Li<sub>2</sub>YIO<sub>6</sub> (space group R-3, rhombohedral) by DD-r²SCANH with spin-orbit coupling -> calculated band gap 6.56 eV
Sb<sub>2</sub>O<sub>2</sub>(CO<sub>3</sub>) (space group Fdd2, orthorhombic) by r2SCAN -> calculated band gap 3.60 eV
rubidium sodium hafnium oxide RbNaHfO<sub>3</sub> (space group Cmcm, orthorhombic) by HSE06 -> calculated band gap 5.26 eV
RbICl2 (space group R-3m) by G0W0 with spin-orbit coupling -> calculated band gap 4.49 eV
Cs2Pb2O3 (space group R-3m) by HSE06 -> calculated band gap 2.09 eV
Ba<sub>2</sub>BP<sub>2</sub> (space group C2/m, monoclinic) by r2SCAN -> calculated band gap 0.00 eV
tantalum molybdenum hydride Ta<sub>2</sub>MoH<sub>2</sub> (space group Imm2, orthorhombic) by r2SCAN -> calculated band gap 0.00 eV
zirconium(II) chloride (space group C2/m, monoclinic) by r²SCAN+rVV10 -> calculated band gap 0.59 eV